First-principles data

At the r2SCAN+rVV10 level, Cs2Li2UTe4 [C2/m, no. 12] shows a hole effective mass along the b axis of 0.37 m_0 and a hole mass mh at 25 degrees from [101] of 18 m_0.
At the r2SCAN+rVV10 level, Sr2Sn(Se4)(OH)6·6H2O [P-1, no. 2] shows a hole mass mh at 7 degrees from [110] of 1.1 m_0, a hole mass mh at 14 degrees from [1−10] of 4.2 m_0 and a mh at 2° to the (001) plane normal of 46 m_0.
At the r2SCAN meta-GGA level, La2O2(O2) [C2/m, no. 12] shows a hole effective mass along the b axis of 1.5 m_0, a mh* (25° from a) of 2.4 m_0 and a mh at 25° to the (001) plane normal of 12 m_0.
At the r2SCAN meta-GGA level, Sc4O4S3 [Amm2] shows a hole effective mass along the b axis of 0.35 m_0, an effective mass of holes in the a direction of 1.1 m_0 and a c-axis hole mass mh,c of 2.3 m_0.
According to r2SCAN+rVV10, Sr2SnBiAs [P21/m] has a hole effective mass along the b axis of 0.70 m_0, a mh at 2° to the (001) plane normal of 1.5 m_0 and a mh* (2° from a) of 1.7 m_0.
At the r2SCAN+rVV10 level, CsBaVS4 [Pnma, no. 62] shows a hole effective mass along the b axis of 0.65 m_0, an effective mass of holes in the a direction of 1.5 m_0 and a c-axis hole mass mh,c of 16 m_0.
According to r2SCAN meta-GGA, Cu6TeSe2 [C2/c, no. 15] has a mh* along [10−1] of 0.22 m_0, a mh at 21° to the (001) plane normal of 0.77 m_0 and a hole effective mass along the b axis of 5.3 m_0.
At the r2SCAN meta-GGA level, Cs2SnGe3O9 [P63/m, no. 176] shows an ab-plane hole mass of 6.7 m_0 and a c-axis hole mass mh,c of 2.2 m_0.
According to r2SCAN meta-GGA, potassium yttrium polyphosphate (KYP4O12) [C2/c, no. 15] has a hole effective mass at 3° from the c axis of 3.3 m_0 and a hole mass 3° off the bc-plane normal of 33 m_0.
According to r2SCAN+rVV10, C14H15N5S2 [P-1, no. 2] has a hole mass 23° off the (010) normal of 13 m_0 and a hole mass mh at 9 degrees from [01−1] of 39 m_0.
According to r2SCAN meta-GGA, CsPdGaF6 [P312, no. 149] has an ab-plane hole mass of 39 m_0.
At the r2SCAN+rVV10 level, C16H20O3S [Cc, no. 9] shows an effective mass of holes in the a direction of 1.9 m_0.
According to r2SCAN+rVV10, Tl3Bi3NpS8 [R-3m, no. 166] has an ab-plane hole mass of 0.41 m_0 and a c-axis hole mass mh,c of 0.70 m_0.
At the r2SCAN meta-GGA level, BaTeF6 [Fdd2, no. 43] shows a hole effective mass along the b axis of 6.1 m_0 and a c-axis hole mass mh,c of 14 m_0.
According to r2SCAN+rVV10, KTc2O2F9 [P2/c, no. 13] has a mh* (2° from a) of 5.2 m_0.
According to r2SCAN+rVV10, MgHg2Cd2Se5 [I-4m2, no. 119] has an ab-plane hole mass of 0.59 m_0 and a c-axis hole mass mh,c of 2.7 m_0.